DFT results

When the gas-phase oxidative addition RhCl3 + N2H4 → Rh(NH2)2Cl3 is calculated with ωB97X-D3(BJ), the N···N separation in the product (cleaved bond) is 3.11 Å, the bond order (Mayer) of the cleaved nitrogen–nitrogen bond in the reaction product is 0.18, the length of the newly formed Rh–N bond in the product is 1.79 Å, the MBO of the newly formed Rh–N bond in the product is 1.31 and the Hirshfeld partial charge on Rh in the reaction product is 0.61 e.